Simulation summary

ScZrGeTe [R3m] was studied in DFT (r2SCAN), where its volume equals 23.1 Å³/atom.